At the HSE12s level, a sheet of In4Se3S [P2/m] (1 layer) (remark: doubtful) shows an electron affinity of 4.19 eV. At the DFT-LDA level, a sheet of Hf2SnSSe5 [Cm] (2 layers) shows an electron affinity of 5.92 eV. According to rVV10, a sheet of CdAt2 [R-3m] (2 layers) has an electron affinity of 4.45 eV. At the BEEF-vdW level, SrCuBiSe3(010) surface [P21/m] (8.2 Å film) shows an electron affinity of 3.56 eV. According to HSE06+D3(BJ), a sheet of WMoS3Se [Cm] (1 layer) (remark: doubtful) has an electron affinity of 4.18 eV. According to GGA-PBEsol, RbScO2(110) surface [I-42d] (6.3 Å film) has an electron affinity of 1.64 eV. According to GGA-PBEsol, cubic ZnTe(110) surface (12.8 Å film) has an electron affinity of 3.47 eV. In experiments on ZnTe (cubic, F-43m), the electron affinity is 3.5 eV. At the HSE06 hybrid DFT level, the (110) surface of Tl2GeF6 [Fm-3m] (12.0 Å film) shows an electron affinity of 2.58 eV. At the HSE06+D3 level, a sheet of Te2As2S [R-3m] (3 layers) shows an electron affinity of 3.88 eV. At the r2SCAN meta-GGA level, the (11-20) surface of BaVF6 [R-3] (3.7 Å film) shows an electron affinity of 5.34 eV. At the HSE06 hybrid DFT level, Rb2PoCl6(101) surface [I4/m] (17.9 Å film) shows an electron affinity of 3.02 eV. According to r2SCAN meta-GGA, Ga3NPSb(11-20) surface [P3m1] (5.6 Å film) has an electron affinity of 4.38 eV. At the HISS level, a sheet of Hf4ZrS4Se6 [Cm] (1 layer) shows an electron affinity of 4.93 eV. According to r2SCAN meta-GGA, mercury substituting for copper (Hg_Cu) in a sheet of CuC4N2H4Cl2 (1 in 4) has an electron affinity of 4.83 eV. At the DFT-LDA level, a sheet of Hf3Zr2S4Se6 [Cm] (2 layers) shows an electron affinity of 5.50 eV. According to HISS, SrO2(100) surface [Immm] (18.9 Å film) has an electron affinity of 0.73 eV. At the rev-vdW-DF2 level, Bi2S2Se(100) surface [Immm] (12.2 Å film) shows an electron affinity of 4.06 eV. According to TASK, La2Pd2O5(101) surface [P42/m] (8.5 Å film) has an electron affinity of 3.05 eV. According to r²SCAN+rVV10, Ni2PtF8(100) surface [C2/m] (9.2 Å film) (remark: not the ground state) has an electron affinity of 5.53 eV. According to HISS, In3Ga2P4Sb(010) surface [Cm] (6.2 Å film) has an electron affinity of 4.51 eV. At the r²SCAN+D3(BJ)+SOC level, Ga4NP2As(11-20) surface [P3m1] (9.3 Å film) (remark: doubtful: the cells may differ in a second way, such as a distortion that only some of them made, so their differences needn't come from the stated change) shows an electron affinity of 3.83 eV. According to optPBE-vdW, the (100) surface of Sr2HfS4 [Pbam] (7.3 Å film) has an electron affinity of 3.88 eV. At the AM05 level, LiAuS2(100) surface [C2/m] (13.4 Å film) shows an electron affinity of 5.52 eV. At the HSE06 hybrid DFT level, a (100) film of Rb2NiSb2 (about 7 Å thick (on the ordered crystal's own axes), with Bi for the outermost Sb) shows an electron affinity of 1.94 eV.